vdW-DF-cx gives Ba3IrO6 (space group C2/m) (+1.2% (010) biaxial strain) a net magnetic moment of 0.29 μB/atom. HSE06 predicts that FLuS (space group R-3m) has a calculated band gap of 3.38 eV. PBEsol predicts that GeO5Sc2 (space group C2/c) has a calculated smallest direct gap of 4.262 eV. HSE06 predicts that Cu9GeIn2 (space group I4/mmm) (I4/mmm ordered phase, 56% dissimilar pairs) has a calculated band gap of 0.00 eV. PET-OMat-S (machine-learned potential) predicts that Cu2InRhSc4 (space group R-3m) has a formation energy of -0.49 eV/atom. r2SCAN gives Ag2Mg3P2S (space group P4/mmm) a lattice constant a of 3.883 Å, a lattice constant c of 9.516 Å, a density of 4.429 g/cm³ and a mean distance to the nearest neighbour of 2.636 Å. r2SCAN gives Cu3LuP2 (space group P-3m1) a bulk modulus of 124 GPa. PET-MAD-S 1.6 (machine-learned potential) gives HgPb2Se3SnTe (space group Pm) (at p = 6 GPa) a volume of 26.1 Å³/atom. r2SCAN+rVV10 gives CrCu2Se4 (space group I-42m) (+2% [001] uniaxial strain, lateral dimensions fixed) a mean distance to the nearest neighbour of 2.294 Å, a shortest distance from Cu to its first shell of neighbours of 2.365 Å and a longest distance from Cu to its first shell of neighbours of 2.365 Å. SevenNet-l3i5 (machine-learned potential) gives Al5IrNiRu3 (space group P4mm) a shear modulus (Hill average) of 59.71 GPa, a Young's modulus (Hill average) of 162.9 GPa, an elastic constant C11 of 312.2 GPa, an elastic constant C12 of 151.0 GPa, an elastic constant C13 of 148.8 GPa and an elastic constant C33 of 285.3 GPa. PBEsol predicts that Mg2MnN4P (space group Fmm2) has a shear modulus (Hill average) of 77.79 GPa, a Young's modulus (Hill average) of 201.5 GPa, a highest zone-centre vibration of the computed cell of 865.2 cm⁻¹, a largest spin moment on one atom of 3.131 μB, a Poisson's ratio (Hill average) of 0.295 and a longitudinal speed of sound in a polycrystal of 8.630 km/s. PET-OMat-S (machine-learned potential) gives LaMn4Si4Y (space group Cmmm) a volume of 16.3 Å³/atom. r2SCAN predicts that InGa2Sc3N6 (space group Amm2) (+1% biaxial strain in the (001) plane) has a hole mass (harmonic mean over directions) of 0.231 m_e, an energy relative to the unstrained cell of 1.638 meV/atom and a mean in-plane stress, positive in tension of 2.138 GPa. r2SCAN predicts that Co5Ga6 (space group Immm) (-2% uniaxial strain along [100]) has an energy relative to the unstrained cell of 4.035 meV/atom and a uniaxial stress, positive in tension of -5.165 GPa. SevenNet-0 (machine-learned potential) gives BaBiAsO6 (space group P312) a formation energy of -1.58 eV/atom. PBEsol predicts that LiN3 (space group R-3m) (remark: doubtful) has a hole mass (harmonic mean over directions) of 2.012 m_e.